DFT results

With TM, we obtain for MgLaScCd (F4̄3m) a density of states within about 0.2 eV of the Fermi energy of 1.176 states/eV per atom and a mean magnitude of the group velocity on the Fermi surface of 2.598 10⁵ m/s.

With HSE06, we obtain for Y2Mn2FeCoGe4 (C222) a density of states within about 0.2 eV of the Fermi energy of 0.234 states/eV per atom, a DOS spin polarization near EF of -29.83 % and a largest atomic spin magnetic moment of 4.039 Bohr magnetons.

With LDA, we obtain for ScZrTi₂Sb₂ (I4mm) a density of states within about 0.2 eV of the Fermi energy of 0.822 states/eV per atom.

With optB86b-vdW+SOC, we obtain for Fe₃PdC (Pm3̄m) a density of states within about 0.2 eV of the Fermi energy of 1.181 states/eV per atom, a largest atomic spin magnetic moment of 2.283 Bohr magnetons and a maximum absolute site-resolved orbital moment m_orb of 0.058 Bohr magnetons.